wurtzite aluminum nitride, Hf_{Al}-Ti_{Al} complex, charge +1, spin 1/2, about Cs symmetry, nucleus: Al with 4 N at 1.88 to 1.93 Å, 2.99 Å from the atom with the most spin | r2SCAN on HSE06 geometries (remark: the isotropic part lacks core polarization) | isotropic ²⁷Al hyperfine coupling a: 25.6 MHz | axial ²⁷Al hyperfine coupling b (A∥ = a + 2b): 1.12 MHz